We ran r2SCAN+rVV10 with HSE06 band edges on fcc Pt(100) deposited on cubic Sc$_2$O$_3$(100), fit 3 (remark: this method failed a lab check: a barrier's change between two metals on one substrate) and found that its n-type Schottky barrier height is 2.69 eV and its p-type Schottky barrier height is 2.99 eV. When the Bi(0001)/TiO2-terminated cubic perovskite-structured SrTiO$_3$(001) interface is calculated with r2SCAN+rVV10 with HSE06 band edges, the n-type Schottky barrier height is 0.812 eV.